Within r2SCAN meta-GGA, the nearest metal to an H on metal at an O vacancy holding one H (charge -1; with two electrons trapped on metals) in low-density a-InGaZnO4 model with ρ = 4.75 g·cm⁻³ (remark: such values missed their lab check; a learned potential made the glass; some sites may ionize in a larger cell; most sites are probably less stable than at charge +1) is found to have a ⁶⁷Zn nuclear quadrupole coupling constant C_Q (mean absolute value, 4 sites with Zn in that position) of 34.8 MHz, a smallest absolute ⁶⁷Zn quadrupole coupling constant C_Q among 4 sites occupied by Zn of 22.0 MHz, a maximum magnitude of the ⁶⁷Zn quadrupolar coupling constant C_Q over 4 sites where that atom is Zn of 51.8 MHz and a standard deviation (1σ) of the magnitude of the ⁶⁷Zn quadrupolar coupling constant C_Q over 4 Zn sites of 12.8 MHz.
The nearest metal to an H on metal at an O vacancy holding one H (charge +1) in amorphous InZnO_x (In/Zn = 1/3) was studied in r2SCAN meta-GGA (remark: such values missed their lab check; a learned potential made the glass; some sites aren't minima in HSE06; some sites include a lasting rearrangement of the glass), where its ⁶⁷Zn nuclear quadrupole coupling constant C_Q (mean absolute value, 12 sites with Zn in that position) equals 18.0 MHz, its smallest absolute ⁶⁷Zn quadrupole coupling constant C_Q among 12 sites occupied by Zn equals 9.2 MHz, its maximum magnitude of the ⁶⁷Zn quadrupolar coupling constant C_Q over 12 sites where that atom is Zn equals 38.9 MHz and its standard deviation (1σ) of the magnitude of the ⁶⁷Zn quadrupolar coupling constant C_Q over 12 Zn sites equals 7.8 MHz.
A metal with a share of the trapped electrons at an O vacancy holding one H (charge -1; with two electrons trapped on metals) in amorphous phase of In-Ga-Zn-O with 4:2:3 cation stoichiometry was studied in HSE06 on r2SCAN geometries (remark: such values missed their lab check; a learned potential made the glass; most sites may ionize in a larger cell; most sites are probably less stable than at charge +1), where its ⁶⁷Zn nuclear quadrupole coupling constant C_Q (mean absolute value, 4 sites with Zn in that position) equals 18.0 MHz, its smallest absolute ⁶⁷Zn quadrupole coupling constant C_Q among 4 sites occupied by Zn equals 13.5 MHz, its maximum magnitude of the ⁶⁷Zn quadrupolar coupling constant C_Q over 4 sites where that atom is Zn equals 27.3 MHz and its standard deviation (1σ) of the magnitude of the ⁶⁷Zn quadrupolar coupling constant C_Q over 4 Zn sites equals 6.3 MHz.
Within r2SCAN meta-GGA, the nearest metal to an H on metal at an O vacancy holding one H (charge +1) in amorphous In-Ga-Zn oxide (In:Ga:Zn = 5:1:6) (remark: such values missed their lab check; a learned potential made the glass; some sites include a lasting rearrangement of the glass) is found to have a ⁶⁷Zn nuclear quadrupole coupling constant C_Q (mean absolute value, 4 sites with Zn in that position) of 16.9 MHz, a smallest absolute ⁶⁷Zn quadrupole coupling constant C_Q among 4 sites occupied by Zn of 12.5 MHz, a maximum magnitude of the ⁶⁷Zn quadrupolar coupling constant C_Q over 4 sites where that atom is Zn of 20.4 MHz and a standard deviation (1σ) of the magnitude of the ⁶⁷Zn quadrupolar coupling constant C_Q over 4 Zn sites of 3.3 MHz.
Within HSE06 on r2SCAN geometries, a metal with a share of the trapped electrons at an O vacancy holding one H (charge -1; with two electrons trapped on metals) in amorphous phase of In-Ga-Zn-O with 1:1:2 cation stoichiometry (remark: such values missed their lab check; a learned potential made the glass; most sites may ionize in a larger cell; some sites include a lasting rearrangement of the glass; most sites are probably less stable than at charge +1) is found to have a ⁶⁷Zn nuclear quadrupole coupling constant C_Q (mean absolute value, 6 sites with Zn in that position) of 24.0 MHz, a smallest absolute ⁶⁷Zn quadrupole coupling constant C_Q among 6 sites occupied by Zn of 14.0 MHz, a maximum magnitude of the ⁶⁷Zn quadrupolar coupling constant C_Q over 6 sites where that atom is Zn of 38.3 MHz and a standard deviation (1σ) of the magnitude of the ⁶⁷Zn quadrupolar coupling constant C_Q over 6 Zn sites of 8.2 MHz.
The metal atom (of those within 4 Å) whose 1s level changes most at interstitial H (charge +1) in amorphous phase of In-Ga-Zn-O with 2:1:1 cation stoichiometry was studied in LAK on r2SCAN geometries (remark: such values missed their lab check; a learned potential made the glass; some sites aren't minima in HSE06; some sites include a lasting rearrangement of the glass), where its ⁶⁷Zn nuclear quadrupole coupling constant C_Q (mean absolute value, 6 sites with Zn in that position) equals 32.4 MHz, its smallest absolute ⁶⁷Zn quadrupole coupling constant C_Q among 6 sites occupied by Zn equals 9.2 MHz, its maximum magnitude of the ⁶⁷Zn quadrupolar coupling constant C_Q over 6 sites where that atom is Zn equals 52.3 MHz and its standard deviation (1σ) of the magnitude of the ⁶⁷Zn quadrupolar coupling constant C_Q over 6 Zn sites equals 19.0 MHz.
Within r2SCAN meta-GGA, the nearest metal to an H on metal at an O vacancy holding one H (charge +1) in amorphous phase of In-Ga-Zn-O with 2:1:2 cation stoichiometry (remark: such values missed their lab check; a learned potential made the glass; some sites include a lasting rearrangement of the glass) is found to have a ⁶⁷Zn nuclear quadrupole coupling constant C_Q (mean absolute value, 4 sites with Zn in that position) of 22.0 MHz, a smallest absolute ⁶⁷Zn quadrupole coupling constant C_Q among 4 sites occupied by Zn of 16.3 MHz, a maximum magnitude of the ⁶⁷Zn quadrupolar coupling constant C_Q over 4 sites where that atom is Zn of 27.7 MHz and a standard deviation (1σ) of the magnitude of the ⁶⁷Zn quadrupolar coupling constant C_Q over 4 Zn sites of 4.7 MHz.
The nearest metal to an H on metal at an O vacancy holding two H (charge 0) in amorphous InZnO_x (In/Zn = 1/2) was studied in r2SCAN meta-GGA (remark: such values missed their lab check; a learned potential made the glass), where its ⁶⁷Zn nuclear quadrupole coupling constant C_Q (mean absolute value, 4 sites with Zn in that position) equals 18.9 MHz, its smallest absolute ⁶⁷Zn quadrupole coupling constant C_Q among 4 sites occupied by Zn equals 14.4 MHz, its maximum magnitude of the ⁶⁷Zn quadrupolar coupling constant C_Q over 4 sites where that atom is Zn equals 23.2 MHz and its standard deviation (1σ) of the magnitude of the ⁶⁷Zn quadrupolar coupling constant C_Q over 4 Zn sites equals 4.6 MHz.
Within r2SCAN meta-GGA, the nearest metal to an H on metal at an O vacancy holding one H (charge +1) in amorphous InZnO_x (In/Zn = 1/1) (remark: such values missed their lab check; a learned potential made the glass; some sites include a lasting rearrangement of the glass) is found to have a ⁶⁷Zn nuclear quadrupole coupling constant C_Q (mean absolute value, 6 sites with Zn in that position) of 21.4 MHz, a smallest absolute ⁶⁷Zn quadrupole coupling constant C_Q among 6 sites occupied by Zn of 10.7 MHz, a maximum magnitude of the ⁶⁷Zn quadrupolar coupling constant C_Q over 6 sites where that atom is Zn of 31.6 MHz and a standard deviation (1σ) of the magnitude of the ⁶⁷Zn quadrupolar coupling constant C_Q over 6 Zn sites of 7.5 MHz.
The metal atom (of those within 4 Å) whose 1s level changes most at an O vacancy (charge +2) in amorphous InZnO_x (In/Zn = 1/5) was studied in r2SCAN meta-GGA (remark: such values missed their lab check; a learned potential made the glass; some sites include a lasting rearrangement of the glass), where its ⁶⁷Zn nuclear quadrupole coupling constant C_Q (mean absolute value, 7 sites with Zn in that position) equals 40.5 MHz, its smallest absolute ⁶⁷Zn quadrupole coupling constant C_Q among 7 sites occupied by Zn equals 11.9 MHz, its maximum magnitude of the ⁶⁷Zn quadrupolar coupling constant C_Q over 7 sites where that atom is Zn equals 58.7 MHz and its standard deviation (1σ) of the magnitude of the ⁶⁷Zn quadrupolar coupling constant C_Q over 7 Zn sites equals 19.6 MHz.